* Sn3Te2Se (No. 156): r²SCAN+rVV10 total magnetic moment per atom 0.0 μ_B/atom
* Ge4SiO4TeSe5 (No. 20): DFT-r2SCAN volumetric mass density 3.42 g/cm3, energy relative to competing phases 63 meV/atom, atomisation energy per atom 4.17 eV/atom
* GaPO4 (No. 82): r²SCAN+rVV10 ΔE_f -2.3 eV/atom; vs experimental value: GaPO4 (trigonal, P3121): formation enthalpy = -1413 kJ/mol
* Ga2VO4 (Imma): DFT-r2SCAN V/N 10 Å^3/atom
* Cd2TeI2 (R-3m): a fit to the RPA's screening (on r²SCAN's bands) reciprocal screening length 1.17 Å⁻¹
* Ir2SrO6 (No. 162): DFT-HSE06 calculated minimum direct band gap 1.37 eV
* Zn3Li2GeP4 (No. 121): TASK calculated E_g^dir − E_g (TASK) 0.42 eV
* Zn4Sb7AsO16 (No. 6): r²SCAN+rVV10 with the gap of HSE06, with independent particles extinction coefficient k of the film at 193 nm 1.13, n (film, λ = 193 nm) 2.03
* Pt3CdO7 (No. 148): DFT-HSE06 calculated minimum direct band gap 3.11 eV
* ordered Mg0.5Zn0.5Se0.5S0.5 (No. 156), temperature: 300: Boltzmann equation in PET-MAD, on a structure that the potential relaxed and DFT didn't relative weight of the Wigner coherence term in κ_lat at 300 K (BTE with an ML interatomic potential) 1.00 %, Γ_4ph/Γ_total of heat-carrying modes (300 K, BTE, ML potential) 11.0 %, phonon MFP at 50% of cumulative κ_L at 300 K from the Boltzmann transport equation with an MLIP 63.3 nm, BTE-calculated a-axis lattice thermal conductivity κ_L at T = 300 K using a machine learning potential (MLP) 16.97 W m-1 K-1, κ_lat along the b axis at 300 K from the phonon Boltzmann equation with a machine-learned potential 16.97 W m-1 K-1, c-axis κ_lat at 300 K from Boltzmann transport with a machine-learned force field 7.58 W m-1 K-1
* (PH4)Cl·3HF (No. 1): r²SCAN+rVV10 G 5 GPa, E 14 GPa
* hexagonal SnPt: DFT-r2SCAN total magnetic moment per atom 0.0 μ_B/atom
* Cu5Cs3O4 (No. 12): DFT-r2SCAN compression modulus 22 GPa
* CrF2 (P21/c), temperature: 300: Boltzmann equation in PET-OMat, on a structure that the potential relaxed and DFT didn't (remark: without scattering by spins) κ_lat along the b axis at 300 K from the phonon Boltzmann equation with a machine-learned potential 4.93 W m-1 K-1, c-axis κ_lat at 300 K from Boltzmann transport with a machine-learned force field 4.75 W m-1 K-1
* AuIr9Zr8Sc2Sb10 (No. 8), (010) surface: r²SCAN+rVV10 (remark: may be polar) surface energy 1.9 J m⁻²
* BaGe2TeSe4 (No. 98): r²SCAN+rVV10 ΔE_f -0.8 eV/atom
* W3Ni2Cs2O12 (No. 198), temperature: 300: Boltzmann equation in r²SCAN+U (remark: without scattering by spins) Tr(κ_ph)/3 at 300 K from the phonon Boltzmann equation at the r2SCAN+U level 0.78 W m-1 K-1, lattice thermal conductivity along the least conductive direction at 300 K (BTE, r2SCAN+U) 0.78 W m-1 K-1, ratio of maximum to minimum directional lattice thermal conductivity at 300 K from the Boltzmann transport equation with r2SCAN+U 1.00
* ordered Mg0.5Hg0.5S (No. 115), (001) surface: DFT-r2SCAN surface energy 0.3 J m⁻²
* BeZn5Cs4Te8 (No. 23): DFT-r2SCAN volumetric mass density 5.05 g/cm3, energy relative to competing phases 5 meV/atom, atomisation energy per atom 2.63 eV/atom
* Be3Ni2Si (No. 164): DFT-r2SCAN compression modulus 185 GPa
* Cd2Si3Se6S2 (No. 3), bands: r2scan, direction: fastest, kelvin: 300, field: 100, length: 50: Monte Carlo on r²SCAN's valleys average electron velocity over the first 50 nm at 100 kV/cm 0.91 10⁷ cm/s, electron mobility parallel to the electric field (Monte Carlo) 150 cm²/Vs
* CuNbMoTe4 (Pbcm), temperature: 300, mass of: Cu, mass: 250.0: Boltzmann equation in r²SCAN, with Cu's mass set to 250 average lattice thermal conductivity at 300 K (BTE, r2SCAN) with the atomic mass of one element changed 4.53 W m-1 K-1, largest principal value of the r2SCAN BTE lattice thermal conductivity tensor at 300 K with the mass of one element artificially altered 5.33 W m-1 K-1, lowest directional κ_L at 300 K (r2SCAN, phonon BTE, mass of one element altered) 3.02 W m-1 K-1, r2SCAN-BTE phonon thermal conductivity anisotropy factor (highest/lowest direction) at 300 K after changing the atomic mass of one element 1.77, direction-averaged κ_L at 300 K without isotope scattering (r2SCAN phonon BTE, modified atomic mass for one element) 4.60 W m-1 K-1, r²SCAN BTE mode-averaged phonon linewidth normalized by frequency at 300 K with mass substitution on one element 1.05 %
* CdLi2Si (No. 216): r²SCAN+rVV10 V/N 16 Å^3/atom
* TaTi2HfN4 (No. 63): DFT-r2SCAN compression modulus 298 GPa